Simulation summary

1. MgV3O8 [Cm]: r²SCAN+U n-type DOS effective mass 3.6 m0, effective density of states at the conduction band edge at room temperature 1.7e+20 cm⁻³, E(next same-spin CB) − E(lowest CB) 0.47 eV, energy distance to the bottom of the conduction band of opposite spin 0.19 eV, m_h* 6.2 m0, density of states effective mass of holes 9.1 m0
2. Sr₄PdO₆ [R-3c]: r2SCAN n-type DOS effective mass 6.4 m0, effective density of states at the conduction band edge at room temperature 4e+20 cm⁻³, E_CB2 − E_CB1 0.00 eV, m_h* 2.0 m0, density of states effective mass of holes 2.0 m0, 300 K effective density of valence-band states N_V 6.9e+19 cm⁻³
3. YTa(PO4)2(SO4) [Cc]: r2SCAN n-type DOS effective mass 6.0 m0, effective density of states at the conduction band edge at room temperature 3.7e+20 cm⁻³, E_CB2 − E_CB1 0.12 eV, m_h* 5.0 m0, density of states effective mass of holes 5.8 m0, 300 K effective density of valence-band states N_V 3.5e+20 cm⁻³
4. Rb₂CdPuSe₄ [P2/m]: r²SCAN+rVV10 n-type DOS effective mass 10 m0, effective density of states at the conduction band edge at room temperature 7.9e+20 cm⁻³, E(next same-spin CB) − E(lowest CB) 0.00 eV, m_h* 2.5 m0, density of states effective mass of holes 5.8 m0, 300 K effective density of valence-band states N_V 3.5e+20 cm⁻³
5. Sr₄NpN₅ [I4]: r2SCAN n-type DOS effective mass 15 m0, effective density of states at the conduction band edge at room temperature 1.5e+21 cm⁻³, E_CB2 − E_CB1 0.40 eV, m_h* 2.0 m0, density of states effective mass of holes 4.2 m0, 300 K effective density of valence-band states N_V 2.1e+20 cm⁻³
6. CsCoMo₂O₈ [C2/m]: r²SCAN+U n-type DOS effective mass 6.6 m0, effective density of states at the conduction band edge at room temperature 4.2e+20 cm⁻³, E_CB2 − E_CB1 0.31 eV, m_h* 4.3 m0, density of states effective mass of holes 13 m0, 300 K effective density of valence-band states N_V 1.2e+21 cm⁻³
7. scheelite-type NaLaMo₂O₈ [I-4]: r2SCAN n-type DOS effective mass 3.4 m0, effective density of states at the conduction band edge at room temperature 1.6e+20 cm⁻³, E_CB2 − E_CB1 0.18 eV, m_h* 3.7 m0, density of states effective mass of holes 7.7 m0, 300 K effective density of valence-band states N_V 5.3e+20 cm⁻³
8. RuIn₃ [P4₂/mnm]: r2SCAN n-type DOS effective mass 1.8 m0, effective density of states at the conduction band edge at room temperature 6.3e+19 cm⁻³, E_CB2 − E_CB1 0.00 eV, m_h* 0.43 m0, density of states effective mass of holes 1.1 m0, 300 K effective density of valence-band states N_V 3e+19 cm⁻³
9. SrCaZnP₂ [Cmc2₁]: r2SCAN n-type DOS effective mass 0.49 m0, effective density of states at the conduction band edge at room temperature 8.7e+18 cm⁻³, E_CB2 − E_CB1 1.13 eV, m_h* 0.58 m0, density of states effective mass of holes 0.64 m0, 300 K effective density of valence-band states N_V 1.3e+19 cm⁻³
10. TlPdIO₆ [P312]: r2SCAN n-type DOS effective mass 2.2 m0, effective density of states at the conduction band edge at room temperature 8.4e+19 cm⁻³, E_CB2 − E_CB1 0.58 eV, m_h* 0.76 m0, density of states effective mass of holes 0.86 m0, 300 K effective density of valence-band states N_V 2e+19 cm⁻³
11. BaCu2Te2Se6 [P-1]: r²SCAN+rVV10 n-type DOS effective mass 1.3 m0, effective density of states at the conduction band edge at room temperature 3.8e+19 cm⁻³, E_CB2 − E_CB1 0.46 eV, m_h* 0.32 m0, density of states effective mass of holes 0.86 m0, 300 K effective density of valence-band states N_V 2e+19 cm⁻³
12. RbSm2CuSe4 [Cmcm]: r²SCAN+rVV10 n-type DOS effective mass 0.82 m0, effective density of states at the conduction band edge at room temperature 1.9e+19 cm⁻³, E_CB2 − E_CB1 0.00 eV, m_h* 0.79 m0, density of states effective mass of holes 0.92 m0, 300 K effective density of valence-band states N_V 2.2e+19 cm⁻³
13. Li₄Sn₃O₈ [R-3m]: r2SCAN n-type DOS effective mass 0.39 m0, effective density of states at the conduction band edge at room temperature 6.1e+18 cm⁻³, E_CB2 − E_CB1 2.59 eV, m_h* 5.3 m0, density of states effective mass of holes 22 m0, 300 K effective density of valence-band states N_V 2.6e+21 cm⁻³
14. LiHC₂O₂ [P-1]: r2SCAN n-type DOS effective mass 6.4 m0, effective density of states at the conduction band edge at room temperature 4.1e+20 cm⁻³, E_CB2 − E_CB1 2.84 eV, m_h* 4.9 m0, density of states effective mass of holes 9.2 m0, 300 K effective density of valence-band states N_V 7e+20 cm⁻³
15. Dy₂O₂Te [I4/mmm]: r2SCAN n-type DOS effective mass 4.0 m0, effective density of states at the conduction band edge at room temperature 2e+20 cm⁻³, E_CB2 − E_CB1 1.45 eV, m_h* 0.46 m0, density of states effective mass of holes 2.8 m0, 300 K effective density of valence-band states N_V 1.2e+20 cm⁻³
16. Ba₃Cr₂NpO₉ [P-3m1]: r²SCAN+U n-type DOS effective mass 26 m0, effective density of states at the conduction band edge at room temperature 3.4e+21 cm⁻³, E(next same-spin CB) − E(lowest CB) 0.00 eV, m_h* 5.3 m0, density of states effective mass of holes 8.6 m0, 300 K effective density of valence-band states N_V 6.4e+20 cm⁻³